At the MACE-MPA-0 (machine-learned potential) level, Zr2Pt2SiGe3 in Pmm2 (remark: doubtful: the cell and its end members may not have kept one structure) shows an energy of mixing ΔE_mix (reference states: ZrPtSi2 and ZrPtGe2, both in space group Pmma) of 5.337 meV/atom.